| formula | space group | theory | exfoliation energy (E_exf) [meV Å⁻²] | energy of exfoliation [meV atom⁻¹] | work function of the layer [eV] | layer thickness between outermost atomic planes [Å] |
|---|---|---|---|---|---|---|
| NpSbTe4 | C2/m | r2SCAN+rVV10 | 18.5 | 97 | 5.59 | 3.54 |